Calculated properties

crystal, space group, method, result
AgBaSi, P2_13, DFT-r2SCAN, per-atom electron population of the occupied Ba(5p) states 6.0; Ba 5p-band center vs. E_F (occupied states) -13.74 eV; per-atom electron population of the occupied Ag(4d) states 9.8; Ag 4d-band center vs. E_F (occupied states) -5.26 eV; per-atom electron population of the occupied Si(3p) states 3.7; Si 3p-band center vs. E_F (occupied states) -1.87 eV
CrLiP2Se6, C2, r2SCAN+rVV10, per-atom electron population of the occupied Cr(3d) states 4.7; centre of gravity of the occupied Cr 3d states with respect to the top of the valence band -1.94 eV; per-atom electron population of the occupied P(3p) states 3.0; per-atom electron population of the occupied Se(4p) states 4.5; centre of gravity of the occupied Se 4p states with respect to the top of the valence band -2.50 eV
Ba2NbVO6, I4/mmm, r2SCAN+U, per-atom electron population of the occupied O(2p) states 5.1; centre of gravity of the occupied O 2p states with respect to the top of the valence band -3.48 eV
C3H4FeO5, Pc, r2SCAN+U+rVV10, per-atom electron population of the occupied Fe(3d) states 6.2; centre of gravity of the occupied Fe 3d states with respect to the top of the valence band -3.15 eV; per-atom electron population of the occupied H(1s) states 0.5; centre of gravity of the occupied H 1s states with respect to the top of the valence band -5.60 eV; per-atom electron population of the occupied C(2p) states 2.0; centre of gravity of the occupied C 2p states with respect to the top of the valence band -6.45 eV
U2LaNa3Te6, C2/m, r2SCAN+rVV10, per-atom electron population of the occupied La(5d) states 1.9; per-atom electron population of the occupied La(4f) states 0.2; centre of gravity of the occupied La 4f states with respect to the top of the valence band -2.02 eV; per-atom electron population of the occupied U(6d) states 2.0; per-atom electron population of the occupied U(5f) states 3.2; centre of gravity of the occupied U 5f states with respect to the top of the valence band -0.25 eV
AlMnW, I4mm, DFT-r2SCAN, per-atom electron population of the occupied W(5d) states 5.1; W 5d-band center vs. E_F (occupied states) -2.88 eV; per-atom electron population of the occupied Mn(3d) states 6.0; Mn 3d-band center vs. E_F (occupied states) -2.01 eV; per-atom electron population of the occupied Al(3p) states 2.3; Al 3p-band center vs. E_F (occupied states) -3.95 eV
Ru2TaTi3, P4/mmm, DFT-r2SCAN, per-atom electron population of the occupied Ti(3d) states 2.8; Ti 3d-band center vs. E_F (occupied states) -2.12 eV; per-atom electron population of the occupied Ta(5d) states 4.1; Ta 5d-band center vs. E_F (occupied states) -1.76 eV; per-atom electron population of the occupied Ru(4d) states 7.4; Ru 4d-band center vs. E_F (occupied states) -2.84 eV
AgYGe2S6, C2/c, DFT-r2SCAN, per-atom electron population of the occupied S(3p) states 4.6; centre of gravity of the occupied S 3p states with respect to the top of the valence band -2.61 eV
Al3InCu4La2, P-4m2, DFT-r2SCAN, per-atom electron population of the occupied In(5s) states 1.2; In 5s-band center vs. E_F (occupied states) -5.77 eV; per-atom electron population of the occupied In(5p) states 2.4; In 5p-band center vs. E_F (occupied states) -2.74 eV; per-atom electron population of the occupied Al(3p) states 2.5; Al 3p-band center vs. E_F (occupied states) -2.33 eV
Zn2InSbO6, C2/c, DFT-r2SCAN, per-atom electron population of the occupied Sb(5s) states 0.7; centre of gravity of the occupied Sb 5s states with respect to the top of the valence band -8.01 eV; per-atom electron population of the occupied Sb(5p) states 1.1; centre of gravity of the occupied Sb 5p states with respect to the top of the valence band -4.53 eV; per-atom electron population of the occupied O(2p) states 5.1; centre of gravity of the occupied O 2p states with respect to the top of the valence band -2.57 eV
MoZrB2, Amm2, DFT-r2SCAN, per-atom electron population of the occupied Zr(4d) states 3.0; Zr 4d-band center vs. E_F (occupied states) -3.04 eV; per-atom electron population of the occupied Mo(4d) states 5.2; Mo 4d-band center vs. E_F (occupied states) -2.93 eV; per-atom electron population of the occupied B(2p) states 2.5; B 2p-band center vs. E_F (occupied states) -4.40 eV
NpPb2TeO8, P2_1/c, DFT-r2SCAN, per-atom electron population of the occupied O(2p) states 4.7; centre of gravity of the occupied O 2p states with respect to the top of the valence band -2.74 eV
C6H4CuN6O2, P21/m, r2SCAN+rVV10, per-atom electron population of the occupied Cu(3d) states 9.3; centre of gravity of the occupied Cu 3d states with respect to the top of the valence band -2.20 eV; per-atom electron population of the occupied C(2p) states 2.3; centre of gravity of the occupied C 2p states with respect to the top of the valence band -5.89 eV; per-atom electron population of the occupied O(2p) states 4.7; centre of gravity of the occupied O 2p states with respect to the top of the valence band -3.69 eV
TlSnVF6, P1, r2SCAN+U, per-atom electron population of the occupied Sn(5p) states 0.8; centre of gravity of the occupied Sn 5p states with respect to the top of the valence band -4.42 eV; per-atom electron population of the occupied V(3d) states 2.9; centre of gravity of the occupied V 3d states with respect to the top of the valence band -2.32 eV; per-atom electron population of the occupied F(2p) states 5.6; centre of gravity of the occupied F 2p states with respect to the top of the valence band -4.76 eV
YMn3(BO3)4, R3, r2SCAN+U, per-atom electron population of the occupied O(2p) states 5.0; centre of gravity of the occupied O 2p states with respect to the top of the valence band -3.90 eV
AuMg3, P6_3/mmc, DFT-r2SCAN, per-atom electron population of the occupied Au(5d) states 9.8; Au 5d-band center vs. E_F (occupied states) -5.21 eV
HgMgBr4, R-3m, r2SCAN+rVV10, per-atom electron population of the occupied Hg(5d) states 10; centre of gravity of the occupied Hg 5d states with respect to the top of the valence band -5.64 eV; per-atom electron population of the occupied Br(4p) states 5.6; centre of gravity of the occupied Br 4p states with respect to the top of the valence band -1.86 eV
RuRb2Br4F2, C2/m, r2SCAN+rVV10, per-atom electron population of the occupied Rb(4p) states 6.0; centre of gravity of the occupied Rb 4p states with respect to the top of the valence band -9.71 eV; per-atom electron population of the occupied Ru(4d) states 6.1; centre of gravity of the occupied Ru 4d states with respect to the top of the valence band -3.34 eV; per-atom electron population of the occupied Br(4p) states 5.4; centre of gravity of the occupied Br 4p states with respect to the top of the valence band -2.09 eV
NiFe8Nb3, R3m, DFT-r2SCAN, per-atom electron population of the occupied Nb(4d) states 4.3; Nb 4d-band center vs. E_F (occupied states) -2.60 eV; per-atom electron population of the occupied Fe(3d) states 6.8; Fe 3d-band center vs. E_F (occupied states) -2.61 eV; per-atom electron population of the occupied Ni(3d) states 8.8; Ni 3d-band center vs. E_F (occupied states) -1.91 eV
Pt3Bi2S2, C2/m, DFT-r2SCAN, per-atom electron population of the occupied Pt(5d) states 8.8; Pt 5d-band center vs. E_F (occupied states) -3.69 eV; per-atom electron population of the occupied Bi(6s) states 1.9; Bi 6s-band center vs. E_F (occupied states) -11.36 eV; per-atom electron population of the occupied Bi(6p) states 2.9; Bi 6p-band center vs. E_F (occupied states) -3.83 eV
LaPtGa, Pnma, DFT-r2SCAN, per-atom electron population of the occupied La(5d) states 2.2; La 5d-band center vs. E_F (occupied states) -2.81 eV; per-atom electron population of the occupied La(4f) states 0.2; La 4f-band center vs. E_F (occupied states) -2.10 eV; per-atom electron population of the occupied Pt(5d) states 8.9; Pt 5d-band center vs. E_F (occupied states) -3.54 eV
SnInMg14, P4/mmm, DFT-r2SCAN, per-atom electron population of the occupied Sn(5p) states 4.2; Sn 5p-band center vs. E_F (occupied states) -2.78 eV
Al3InLa4, R-3m, DFT-r2SCAN, per-atom electron population of the occupied In(5p) states 1.9; In 5p-band center vs. E_F (occupied states) -1.55 eV; per-atom electron population of the occupied Al(3p) states 1.9; Al 3p-band center vs. E_F (occupied states) -1.45 eV
HgCdSe2, I-42d, r2SCAN+rVV10, per-atom electron population of the occupied Hg(5d) states 10; centre of gravity of the occupied Hg 5d states with respect to the top of the valence band -6.42 eV; per-atom electron population of the occupied Cd(4d) states 10; centre of gravity of the occupied Cd 4d states with respect to the top of the valence band -8.10 eV; per-atom electron population of the occupied Se(4p) states 5.1; centre of gravity of the occupied Se 4p states with respect to the top of the valence band -2.27 eV
Mg5Cu4Zn, P4/mmm, DFT-r2SCAN, per-atom electron population of the occupied Cu(3d) states 9.9; Cu 3d-band center vs. E_F (occupied states) -3.19 eV; per-atom electron population of the occupied Zn(3d) states 10; Zn 3d-band center vs. E_F (occupied states) -7.75 eV
Cu2ZrHfGe4, P4mm, DFT-r2SCAN, per-atom electron population of the occupied Hf(5d) states 3.2; Hf 5d-band center vs. E_F (occupied states) -2.58 eV; per-atom electron population of the occupied Zr(4d) states 3.2; Zr 4d-band center vs. E_F (occupied states) -2.25 eV; per-atom electron population of the occupied Cu(3d) states 9.7; Cu 3d-band center vs. E_F (occupied states) -3.37 eV
AcSbS3, P21/m, r2SCAN+rVV10, per-atom electron population of the occupied Ac(6d) states 1.7; per-atom electron population of the occupied Ac(5f) states 0.5; centre of gravity of the occupied Ac 5f states with respect to the top of the valence band -2.78 eV; per-atom electron population of the occupied Sb(5s) states 1.6; centre of gravity of the occupied Sb 5s states with respect to the top of the valence band -8.52 eV; per-atom electron population of the occupied Sb(5p) states 2.5
LaGeS3, P2_1/c, DFT-r2SCAN, per-atom electron population of the occupied La(5d) states 1.6; per-atom electron population of the occupied La(4f) states 0.2; centre of gravity of the occupied La 4f states with respect to the top of the valence band -1.67 eV; per-atom electron population of the occupied Ge(4s) states 1.2; centre of gravity of the occupied Ge 4s states with respect to the top of the valence band -9.69 eV; per-atom electron population of the occupied Ge(4p) states 2.3
LaRh(BO3)2, R-3, DFT-r2SCAN, per-atom electron population of the occupied La(5d) states 1.0; centre of gravity of the occupied La 5d states with respect to the top of the valence band -4.51 eV; per-atom electron population of the occupied La(4f) states 0.2; centre of gravity of the occupied La 4f states with respect to the top of the valence band -3.18 eV; per-atom electron population of the occupied Rh(4d) states 7.3; centre of gravity of the occupied Rh 4d states with respect to the top of the valence band -1.87 eV
Sn2Ag2Ba3, C2/m, DFT-r2SCAN, per-atom electron population of the occupied Sn(5p) states 3.7; Sn 5p-band center vs. E_F (occupied states) -1.30 eV
BF3 (boron trifluoride), P2_1/c, r2SCAN+rVV10, per-atom electron population of the occupied B(2p) states 0.8; centre of gravity of the occupied B 2p states with respect to the top of the valence band -3.69 eV; per-atom electron population of the occupied F(2p) states 5.5; centre of gravity of the occupied F 2p states with respect to the top of the valence band -2.12 eV
Bi2AuAgRb4, C2/m, r2SCAN+rVV10, per-atom electron population of the occupied Bi(6s) states 1.8; centre of gravity of the occupied Bi 6s states with respect to the top of the valence band -9.84 eV; per-atom electron population of the occupied Bi(6p) states 4.4; centre of gravity of the occupied Bi 6p states with respect to the top of the valence band -0.99 eV